Computed values

Within ωB97X-D3(BJ), gaseous Mo(EtCp)2H⁺ (triplet, cation of: bis(ethylcyclopentadienyl)hydridomolybdenum) (remark: a ground state's spin is unsure) is found to have a highest Hirshfeld spin population on one ethylcyclopentadienyl ligand of 0.16 and a Hirshfeld atomic spin population of the lone hydrogen atom on the central molybdenum of 0.02.